First-principles data

r²SCAN gives a Ga atom (bonded to 4 O; 3.26 Å from the defect) at an O vacancy with one H 2.8 Å away (charge -1; as H on metal; the missing O was bonded to 3 In; the metals nearest to the vacant site are In at 1.9 Å, In at 2.0 Å, In at 2.5 Å, In at 3.1 Å and In at 3.2 Å) in amorphous mixed oxide of indium, gallium and zinc in the atomic proportions 4:2:3 (remark: such values missed their lab check; a learned potential made the glass; metals trap two of the electrons, and in HSE06 such forms are almost never as stable as charge +1) a NQCC C_Q for Ga-71 of 9.0 MHz and an electric-field-gradient (EFG) asymmetry η of 0.44.
PBEsol on r2SCAN geometries gives vacancy-mediated migration of cadmium in NbC in Fm-3m (occupying the Nb lattice site, associated with a missing Nb atom) (remark: not checked against measurements; the ideal crystal is unstable in this method; an upper bound; activation energies built on it missed their lab check) an Em (3D) of 3.28 eV and a peak energy of the highest impurity–vacancy exchange step, measured from the most strongly bound impurity–vacancy pair of 1.18 eV.